Calculations on a (100) slab of BaS$_{3}$Se in P2$_{1}$/m (5.4 Å thick film) with PET-OMat-S (machine-learned potential) yield a surface energy per unit area of 0.19 J m⁻².